Computed values

Task: estimate the hybrid DFT (HSE06) result for Y₂Ti₃MoO₁₂ (yttrium titanium molybdenum oxide) (#4).
Answer: calculated band gap 3.73 eV

Q: What does DFT (r2SCAN) give for Na₄H(OH)₃ (#8)?
A: The magnetization M is 0.00 Bohr magnetons per atom.

Task: estimate the DFT (r2SCAN) result for LiCoGe (lithium cobalt germanide) (#129).
Answer: enthalpy of formation -0.23 eV/atom

Q: What does Boltzmann equation in r2SCAN+rVV10 give for BaCdAsF (#129) (temperature: 300)?
A: The average κ_L at 300 K (BTE, r2SCAN) is 3.59 W/(m·K).